| Formula | Space group | Theory | Result |
|---|---|---|---|
| ErMgAg | P-62m | r2SCAN meta-GGA | closest Mg–Ag contact distance 2.78 Å; closest Er–Ag contact distance 3.08 Å |
| Y2Mg5 | Ibam | r2SCAN meta-GGA | closest Mg–Mg contact distance 2.97 Å; closest Y–Mg contact distance 3.28 Å |
| La2MnPd3Sn4 | P-4m2 | r2SCAN meta-GGA | closest Pd–Sn contact distance 2.64 Å; closest Mn–Sn contact distance 2.72 Å; closest La–Sn contact distance 3.44 Å |
| Sc3Cu4Zn2 | C2/m | r2SCAN meta-GGA | closest Cu–Cu contact distance 2.43 Å; closest Cu–Zn contact distance 2.48 Å; closest Sc–Cu contact distance 2.66 Å |